Computed values

Compound & Symmetry & Case & Functional & Remark & Result \\
\hline
K2LiScCl6 & I4/m & (100) surface, 13.8 Å film & MS0 & - & ionization energy 7.2 eV \\
C$_6$HfTa$_5$ & P4/mmm & neutral Hf on the Ta site (site 2 of 3), 48-atom simulation cell & r2SCAN+SOC & - & density of states within about 0.4 eV of the Fermi level 0.279 states/eV per atom \\
Ag$_3$Ni$_3$Sn$_2$ & Pmm2 & neutral vacancy on the Sn sublattice (site 2 of 2), 32 atoms per supercell, pure elements as reference & GGA-PBEsol & - & defect formation energy 2.0 eV \\
MnS$_4$Ti & C2/m & - & vdW-DF-cx & - & net moment 0.5 μB/atom \\
ordered Ta$_{0.5}$Nb$_{0.5}$C & I4$_1$/amd & (001)-oriented surface, d$_{slab}$ = 4.4 Å & PET-OMAD-S (machine-learned potential) & - & surface energy 1.7 J/m2 \\
H-phase AlCTi$_2$ & - & substitutional Mn on the Al site, 25% Mn doping & DFT-LDA & - & density of states within about 0.4 eV of the Fermi level 0.537 states/eV per atom; spin polarisation near the Fermi level -0.73 %; net spin moment of the cell 2.8 μB; largest spin moment on one atom 3.010 μB \\
Cs2RbFeF6 & Fm-3m & (110) surface, 6.5 Å film & PBEsol+DMFT & - & largest lasting moment of a d shell in the paramagnet 4.810 μB; largest instantaneous moment of a d shell 4.828 μB \\
F$_6$Pb$_2$Sr & Immm & (110)-oriented surface, d$_{slab}$ = 10.1 Å & r²SCAN & - & calculated smallest direct gap 5.028 eV \\
Co$_3$Ir$_3$MoW & P$\bar{6}$m2 & substitutional Pd on the Co site, on 1 of 9 sublattice sites & r²SCAN & - & substitution energy 0.0 eV \\
Sc2InSe & R-3m & Sn substituting for In, 1 in 7 & GGA-PBEsol & - & density of states within about 0.4 eV of the Fermi level 0.486 states/eV per atom \\
TaNb2WS8 & R3m & - & GFN1-xTB (tight binding) & doubtful: it relaxed to a cell whose proportions differ from the given one's by over 8% & density of states within about 0.4 eV of the Fermi level 0.682 states/eV per atom \\
Au$_2$Mg$_3$Pt & P4/mmm & (110)-oriented surface, d$_{slab}$ = 11.2 Å & BLYP & doubtful: it includes the strain energy of another functional's geometry & surface energy 0.7 J/m2 \\
OsRuTe$_4$ & P2/m & neutral Te on the Os site, 24 atoms per supercell, pure elements as reference & SevenNet-0 (machine-learned potential) & - & defect formation energy 1.2 eV \\
Br$_2$Cl$_4$HfTl$_2$ & C2/m & - & GGA-PBEsol & - & mean distance from Br to its nearest neighbour 2.612 Å \\
RaSnF6 & R-3 & - & HSE & - & calculated band gap 7.5 eV \\
Mn$_2$O$_7$Sr$_3$ & I4/mmm & neutral vacancy on the Sr sublattice (12-fold site), 48-atom simulation cell & BEEF-vdW & not the ground state & net spin moment of the cell 22 μB; largest spin moment on one atom 2.490 μB \\